MnAu$_{3}$NaTe$_{4}$ (P$\bar{4}$3m); r2SCAN meta-GGA; ρ: 7.201 g/cm3; average nearest-neighbour interatomic distance: 2.729 Å; lattice parameter a: 6.479 Å; mean bond length between the Mn site and its 4 nearest neighbours: 2.666 Å
SiSeS (P4/mbm); r2SCAN meta-GGA; ρ: 3.907 g/cm3; average nearest-neighbour interatomic distance: 2.441 Å; lattice parameter a: 5.955 Å; c-axis lattice parameter: 6.671 Å; mean bond length between the Si site and its 8 nearest neighbours: 2.863 Å; vs lab value: SiSeS (phase not stated): density 2.63 g/cm³ (orthorhombic, shock-synthesised)
IrCo$_{3}$Rh$_{8}$Mo$_{4}$ (Cm); r2SCAN meta-GGA; ρ: 12.04 g/cm3; average nearest-neighbour interatomic distance: 2.624 Å; lattice parameter a: 10.79 Å; lattice constant b: 8.615 Å; c-axis lattice parameter: 5.395 Å; lattice angle β of the conventional cell: 119.9 deg
Fe5Ga3 (Cmmm); DFT (PBEsol); ρ: 8.783 g/cm3; average nearest-neighbour interatomic distance: 2.437 Å; lattice parameter a: 5.701 Å; lattice constant b: 8.060 Å; c-axis lattice parameter: 4.020 Å; mean first-shell distance at the Fe site: 2.583 Å
Pt$_{6}$Ba$_{2}$Si (C2/m); DFT (PBEsol); ρ: 14.19 g/cm3; average nearest-neighbour interatomic distance: 2.618 Å; lattice parameter a: 9.912 Å; lattice constant b: 5.760 Å; c-axis lattice parameter: 6.247 Å; lattice angle β of the conventional cell: 104.7 deg
LuPO$_{4}$ (lutetium phosphate) (P4/nbm); DFT (PBEsol); ρ: 7.211 g/cm3; average nearest-neighbour interatomic distance: 1.691 Å; lattice parameter a: 5.334 Å; c-axis lattice parameter: 4.370 Å; mean bond length between the P site and its 4 nearest neighbours: 1.563 Å; vs lab value: LuPO4 (I41/amd): density 6.5 g/cm³ (single crystal, Ce-activated)
AgCuNi$_{8}$La$_{4}$Sb$_{6}$ (I$\bar{4}$2m); r2SCAN meta-GGA; ρ: 8.243 g/cm3; average nearest-neighbour interatomic distance: 2.652 Å; lattice parameter a: 6.235 Å; c-axis lattice parameter: 19.97 Å; mean bond length between the Cu site and its 4 nearest neighbours: 2.415 Å
TiSi (titanium monosilicide) (P4/mmm); r2SCAN meta-GGA; ρ: 4.409 g/cm3; average nearest-neighbour interatomic distance: 2.718 Å; lattice parameter a: 2.739 Å; c-axis lattice parameter: 3.812 Å; mean bond length between the Si site and its 12 nearest neighbours: 2.725 Å; vs lab value: TiSi (Pnma): density 4.32 g/cm³ (X-ray)